Calculated properties

Ta3TiW4 in Cmmm | PBEsol+DMFT | calculated VBM–CBM gap: 0.0 eV
Hg₃NBr₃ in Pm | WC | calculated VBM–CBM gap: 0.4 eV
Pb3CdSSe3 in Imm2, -1% biaxial strain in the (001) plane | HSE12 | calculated VBM–CBM gap: 1.5 eV
MgCo₂Al₃ in P4/mmm, cell parameters taken from MgRu₂Al₃ | HSEsol | calculated VBM–CBM gap: 0.0 eV
Co₂CuAl₅ in Pm | SCAN | calculated VBM–CBM gap: 0.0 eV
Ge3C in R-3m | HSEsol | calculated VBM–CBM gap: 0.0 eV
ZnMg₃SeTeS₂ in Pmm2 | HISS | calculated VBM–CBM gap: 2.8 eV
HgBe₂S₂Te in P3m1 | DFT-HSE06 | calculated VBM–CBM gap: 0.0 eV
NaLi₃Be₂S₄ in Cm | HISS | calculated VBM–CBM gap: 5.6 eV
Hg₅S₄Se in I4/mmm, cell parameters taken from Pb₅S₄Se | DFT-HSE06 | calculated VBM–CBM gap: 0.0 eV
Ca₄MgTe₅ in Immm, under biaxial strain of +1% in the (001) plane | DFT-PBEsol | calculated VBM–CBM gap: 1.5 eV
GaAl₂As₂Sb in I4̄m2 | RS-DDH | calculated VBM–CBM gap: 1.5 eV
rhombohedral BiFeO3 in R3c, +2% biaxial strain in the (10-10) plane, other dimensions held | r2SCAN+rVV10 | calculated VBM–CBM gap: 1.9 eV
trigonal GST-147, [11̄00] axis strained uniaxially by +1.6% | SCAN | calculated VBM–CBM gap: 0.2 eV [measured: GeSb4Te7 (amorphous): optical gap 0.5 eV (film, optical transmission)]
AgCuIn2Te4 in I-4 | HISS+SOC | calculated VBM–CBM gap: 1.0 eV
Cd₄N₂BrI in R3̄m, cell parameters taken from Ca₄N₂BrI | B3LYP+SOC (remark: doubtful: the k-points may have missed a band edge, or a crossing of bands) | calculated VBM–CBM gap: 0.4 eV